Simulation summary

1. titanium impurity at the CSL Σ3 (111)[1-10] symmetric tilt boundary in face-centred cubic copper, one solute per 0.66 nm² of boundary area: RPBE (remark: the same calculation in r2SCAN missed its lab check) impurity segregation energy from substitutional solution in bulk copper, energetically most favourable site (negative if bound) 0.01 eV